## Sr3Sb2O8 in R-3m, +2% isotropic strain within the (0001) plane
PET-OMAD-S (machine-learned potential) results
energy relative to the unstrained cell: 4.089 meV/atom
mean in-plane stress, positive in tension: 2.059 GPa

## Mg6Si2NF in Fm-3m, +1.6% biaxial strain in (111), no Poisson relaxation
PET-MAD-S 1.6 (machine-learned potential) results
energy relative to the unstrained cell: 4.419 meV/atom
mean in-plane stress, positive in tension: 2.773 GPa